Simulation summary

Compound  Space group  Case  Theory  Remark  Result  experiment
AuAg2CuIn12  Pmm2  +1.6% biaxial strain in the (100) plane  PET-OMat-S (machine-learned potential)  -  mean atomic volume 25.8 Å³ per atom  -
PtSe₂  -  2D form  PET-MAD-S 1.6+D3(BJ) (machine-learned potential)  without LO-TO splitting  top zone-centre optical mode 222 cm-1  -
Ga₂In₄PAs₅  P3m1, No. 156  at 3 GPa  DFT-PBEsol  -  cell length a 4.117 Å; cell parameter along the c axis 20.25 Å; ρ 5.610 g/cm^3; average distance from each atom to its closest neighbor 2.490 Å; shortest Ga–neighbor distance in the first coordination shell 2.330 Å; distance from gallium to the furthest atom in its first coordination sphere 2.487 Å  -
L12-ordered PtFe₃  -  +1% uniaxial strain along [001]  DFT-PBEsol  -  calculated energy band gap 0.00 eV  -
SbScSe₂Te  R3m, No. 160  -  HSE03  -  calculated Eg^dir 0.680 eV  -
rhombohedral TiBaO₃  -  -  GLLB-SC  doubtful  harmonic mean of the directional hole effective masses 1.432 m₀  -
chalcopyrite CuGaSe2  I-42d  -  DFT-PBE  -  cell length a 5.672 Å; cell parameter along the c axis 11.26 Å; ρ 5.339 g/cm^3; average distance from each atom to its closest neighbor 2.440 Å; shortest Se–neighbor distance in the first coordination shell 2.430 Å; distance from selenium to the furthest atom in its first coordination sphere 2.471 Å  a = 5.618, c = 11.01 Å (chalcopyrite, 298 K), density = 5.56 g/cm³ (chalcopyrite)
Ni  Fm-3m  -  PW91  -  net magnetic moment μ 0.65 μ_B/atom  saturation moment per atom = 0.604 μB (extrapolated to 0 K)
Zn4S3Se  Pm  -  DFT-PBEsol  -  electron effective mass m* 0.15 m₀  -
GeSiO4  P-421m  -  rigid-ion Morse (force field)  -  G_Hill 157.4 GPa; E_Hill 399.7 GPa; C11 447.1 GPa; C12 158.7 GPa; C13 210.0 GPa; C33 597.2 GPa  -
InScYN₃  P3m1, No. 156  -  WC  doubtful  harmonic mean of the directional hole effective masses 0.415 m₀  -
NbTiBaKO₆  F4̄3m, No. 216  -  MACE-MPA-0+D3(BJ) (machine-learned potential)  without LO-TO splitting  top zone-centre optical mode 816 cm-1  -
Sc₂YN₃  C2/m, No. 12  +1% biaxial strain in the (001) plane  DFT (r2SCAN)  without LO-TO splitting  top zone-centre optical mode 614 cm-1  -
AlEu₂Ge₃  Pnma, No. 62  -  PBE+U  -  maximum local spin moment 6.730 μ_B  -
ordered ZnS₀.₅Se₀.₅  P3m1, No. 156  -1.5% uniaxial strain along [0001]  DFT-PBEsol  -  avg. transverse strain εT 0.393 %  -
Ge2SSe  Pmn21  +2.4% biaxial strain in the (010) plane  rev-vdW-DF2  -  cell length a 3.878 Å; b lattice parameter 10.69 Å; cell parameter along the c axis 4.459 Å; ρ 4.603 g/cm^3; average distance from each atom to its closest neighbor 2.514 Å; shortest Se–neighbor distance in the first coordination shell 2.589 Å  -